Al<sub>3</sub>Pd<sub>2</sub> (P-3m1), stoichiometric crystal by PBEsol + transition-state theory with r2SCAN vibrations (remark: the same calculation in r2SCAN missed its lab check on diffusion in compounds; a lower path may exist) -> activation energy for net-transport (non-tracer) diffusion of Pd in the basal plane at 300 °C 2.57 eV, log10 D of Pd (D in cm²/s, net transport, not tracer) at 100 °C, perpendicular to the c axis -34.4, log10 D of Pd (D in cm²/s, net transport, not tracer) at 300 °C, perpendicular to the c axis -22.3, log10 D of Pd (D in cm²/s, net transport, not tracer) at 400 °C, perpendicular to the c axis -18.9
PdSi (palladium monosilicide) (Pnma), stoichiometric crystal by r2SCAN + transition-state theory with r2SCAN vibrations (remark: this method missed its lab check on diffusion in compounds; a lower path may exist) -> activation energy for net-transport (non-tracer) diffusion of Pd along the c axis at 300 °C 2.41 eV, log₁₀ of the c-axis Pd diffusivity for net mass transport (not the tracer diffusivity) in cm²/s at 100 °C -34.4, log₁₀ of the c-axis Pd diffusivity for net mass transport (not the tracer diffusivity) in cm²/s at 300 °C -23.0, log₁₀ of the c-axis Pd diffusivity for net mass transport (not the tracer diffusivity) in cm²/s at 400 °C -19.9, D<sub>0</sub> of Pd for net transport (not tracer), ∥ c 0.02 cm²/s, ΔV* for Pd diffusion ∥ c (net transport, not tracer) 1.03 atomic volumes